DFT results

- SrMoO3 (strontium molybdate(IV)) (space group Pm-3m): DFT (LDA) theoretical density 6.40 g cm⁻³, energy relative to competing phases -29 meV atom⁻¹, DOS at EF 0.34 per eV per atom; vs observed: density = 6.127 g/cm³ (cubic perovskite, theoretical density)
- BaAu2 (space group P6/mmm): DFT (r2SCAN) theoretical density 10.36 g cm⁻³, energy relative to competing phases -64 meV atom⁻¹, cohesive energy (E_coh) 3.76 eV/atom, DOS at EF 0.29 per eV per atom